Within PBEsol ΔSCF on r2SCAN+rVV10 geometries, a C atom (bonded to H, 2 C and Ru; one of 7 alike) of intact adsorbed Ru(EtCp)2 on bare Ir(111) (coverage 0.98 per nm²) (remark: not checked against measurements; partly dissociated, with a bond stretched by over 18%; at best metastable, as a reacted form is lower) is found to have a shift in carbon 1s binding energy from that of carbon bonded to H, 2 C and Ru in gaseous bis(ethylcyclopentadienyl)ruthenium, 1.43, 1.43 and 2.18 Å from its non-hydrogen neighbors, once the adsorbate-free surface's work function is added of 0.36 eV.